| compound | case | functional | remark | result |
|---|---|---|---|---|
| MgZnO2 (Pmc21) with Nb replacing 12.5% of the Zn atoms, i.e. 2.6×10²¹ Nb atoms per cm³ | ordered alloy, periodic array of neutral dopants, at the undoped r2SCAN lattice, a competing form, site symmetry m | r²SCAN | not checked against measurements | energy relative to the preferred form with site symmetry m 0.24 eV; avg. NN bond length at the Nb atom 2.063 Å; distance from Nb to its closest neighboring atom 2.020 Å; maximum nearest-neighbour distance of Nb 2.175 Å; Nb displacement from the substitutional site 0.34 Å; total magnetic moment per dopant 2.06 Bohr magnetons |
| ZnO (P63mc) with Mo on 6.25% of the Zn sites (2.6×10²¹ cm⁻³) | periodic array of neutral dopants, at the undoped r2SCAN lattice, a competing form, site symmetry 3m | r²SCAN | not checked against measurements | energy relative to the preferred form with site symmetry m 0.20 eV; avg. NN bond length at the Mo atom 2.039 Å; distance from Mo to its closest neighboring atom 2.035 Å; maximum nearest-neighbour distance of Mo 2.050 Å; Mo displacement from the substitutional site 0.24 Å; total magnetic moment per dopant 3.06 Bohr magnetons |
| MgZnO2 (Pmc21) with H on 1.56% of the O sites (6.6×10²⁰ cm⁻³) | ordered alloy, periodic array of neutral dopants, site beside 2 Mg and 2 Zn, at the undoped r2SCAN lattice, a competing form, moved to the site beside 2 Mg and 2 Zn, site symmetry m | r²SCAN | not checked against measurements | energy relative to the preferred form with site symmetry m 0.06 eV; avg. NN bond length at the H atom 2.077 Å; distance from H to its closest neighboring atom 1.872 Å; maximum nearest-neighbour distance of H 2.147 Å; H displacement from the substitutional site 0.13 Å |
| AlN:Se (P6₃mc) with [Se] = 6.7×10²⁰ cm⁻³ (1.39% of N sites) | periodic array of neutral dopants, at the undoped r2SCAN lattice, a competing form, site symmetry 3m | r²SCAN | not checked against measurements | energy relative to the preferred form with site symmetry m 0.47 eV; avg. NN bond length at the Se atom 2.310 Å; distance from Se to its closest neighboring atom 2.304 Å; maximum nearest-neighbour distance of Se 2.330 Å; Se displacement from the substitutional site 0.03 Å; total magnetic moment per dopant 0.78 Bohr magnetons |
| SnO2 (P42/mnm) with I on 1.04% of the O sites (5.7×10²⁰ cm⁻³) | periodic array of neutral dopants, at the undoped r2SCAN lattice, a competing form, site symmetry mm2 | r²SCAN | not checked against measurements | energy relative to the preferred form with site symmetry m 0.14 eV; avg. NN bond length at the I atom 2.538 Å; distance from I to its closest neighboring atom 2.485 Å; maximum nearest-neighbour distance of I 2.565 Å; I displacement from the substitutional site 0.11 Å |